DFT results

zinc hexafluoroantimonate (011) surface in P-1, No. 2, outermost layer F, subsurface F and F by r2SCAN+rVV10 → shift of the outer F atoms toward the vacuum, relative to the slab midplane 1.36 Å
La3AlO6 in Cmc21, O vacancy, site 8b at 0.16 0.01 0.27 by DD-RSH-CAM → double donor level (+/2+) above Ev 4.45 eV, double donor level (+/2+) below Ec 2.71 eV, donor level (0/+) above Ev 5.62 eV, donor level (0/+) below Ec 1.54 eV, acceptor level (−/0) above Ev 6.45 eV, acceptor level (−/0) below Ec 0.70 eV
LaxY1−xVO3 (x = 0.625) in P2_1/c, No. 14, random alloy by r2SCAN+U → cell volume per atom 11.9 Å3/atom
ScNi5 (10-11) surface in P6/mmm, No. 191, outermost layer a half layer of Ni, subsurface Ni and ScNi2 by DFT-r2SCAN → surface energy per unit area 2.27 J m⁻²
K5Na3Mo4O16 in P1, No. 1, interstitial Na by r2SCAN with HSE06 band edges (remark: further charges may be stable) → donor level (0/+) above Ev 4.01 eV, donor level (0/+) below Ec 1.87 eV
Mn2O(BO3) in P21/c, (11-1) surface, ending in O over OB, from the bulk band edges by r2SCAN+U → ionization potential 5.20 eV
La4N2S3 (010) surface in Pnnm, No. 58, outermost layer S, subsurface La, from the bulk band edges by DFT-r2SCAN → ionization potential 4.57 eV
Bi25GaO39 in P1, No. 1, antisite Ga on the Bi sublattice, Wyckoff position 1a (0.25, 0.07, 0.58) by DFT-HSE06 (remark: further charges may be stable) → transition level (2−/0) above Ev 2.93 eV, transition level (2−/0) below Ec 0.49 eV
Sr3La(CN2)2F5 in Cm, No. 8, Sr vacancy diffusion, ion charge: 2, path: the easiest that leads in all three directions by r2SCAN on a learned potential's paths → energy barrier for 3D migration 2.01 eV
Mg2HgS3 in Fdd2, No. 43, neutral vacancy on the Hg sublattice, under mercury-rich conditions by DFT-r2SCAN → net magnetic moment change Δμ 0.0 Bohr magnetons
Zn3GaAlSe6 in R3, No. 146, vacancy on the Al sublattice by r2SCAN with HSE06 band edges → number of unpaired electrons (q = -2) 1, number of unpaired electrons (q = -3) 0.00
Cu2ZnSiSe2S2 in C2, No. 5, vacancy on the Se sublattice by r2SCAN with HSE06 band edges → number of unpaired electrons (q = +2) 0.00, number of unpaired electrons (q = 0) 0.00, number of unpaired electrons (q = -1) 1, number of unpaired electrons (q = -2) 0.00
gallium nitride, F replacing N adjacent to Sc replacing Ga by DFT-HSE06 → total spin moment for q = +2 0 Bohr magnetons, total spin moment for q = 0 0 Bohr magnetons
barium hexafluoroantimonate (1-11) surface in P-1, No. 2, outermost layer F, subsurface F and F by r2SCAN+rVV10 → shift of the outer F atoms toward the vacuum, relative to the slab midplane 0.13 Å
WAl4 (010) surface in Cm, No. 8, outermost layer Al, subsurface 2 Al by DFT-r2SCAN → work function 3.94 eV
monoclinic Gd2MoO6 by DFT-r2SCAN → net magnetic moment μ 0.00 μB per atom
BaSr3Pd in Pmn21 by r2SCAN+rVV10 → exfoliation energy 45.1 meV/Å^2, E_exf 280 meV atom⁻¹, monolayer work function 2.47 eV, monolayer thickness between outermost atomic centers 5.16 Å, interlayer distance in the bulk crystal 7.53 Å
V2Se3 in P2_1/m, No. 11, neutral vacancy on the Se sublattice, 2e (0.74, 0.25, -0.0), Se-rich environment by DFT-r2SCAN → E_f (unrelaxed) 3.14 eV, net magnetic moment change Δμ 1.7 Bohr magnetons
Cd2ZnS3 in Imm2, No. 44, antisite S on the Zn sublattice by r2SCAN with HSE06 band edges → free-to-bound emission linewidth at 300 K (electron capture in charge state +1) 0.44 eV
telluropalladinite (Pd9Te4), (001) facet, outermost layer Te, subsurface Pd4Te by DFT-r2SCAN → shift of the outer Te atoms toward the vacuum, relative to the slab midplane -0.07 Å
B-tantala, Cr replacing Ta by DFT-HSE06 → zero-phonon line for electron capture in charge state -1 2.77 eV, lattice relaxation energy for electron capture by the -1 charge state 1.21 eV, average phonon energy ⟨ħω⟩ for electron trapping at a defect of charge -1 87 meV, Huang–Rhys factor S (lower bound, electron capture, q = -1) 13.9, classical electron capture barrier ΔEb (initial charge -1) 0.50 eV, PL peak position for radiative electron capture by the -1 charge state 1.56 eV
Cs3B6H12Se4Br in P6_3mc, No. 186, Si replacing B, equilibrated with the material's decomposition phases, lattice site 6c (0.44, 0.56, 0.67) by r2SCAN with HSE06 band edges → energy of defect formation with the Fermi level at the gap centre 2.77 eV
P4ON6 in Pnnm, No. 58, interstitial O by r2SCAN with HSE06 band edges → number of unpaired electrons (q = +1) 1, number of unpaired electrons (q = 0) 0.00, number of unpaired electrons (q = -2) 0.00
Rb2Ag4S3 in C2/m, No. 12, Cl replacing S, on the 4i (0.36, 0, 0.46) site by r2SCAN with HSE06 band edges → donor level (0/+) above Ev 0.92 eV, donor level (0/+) below Ec 0.02 eV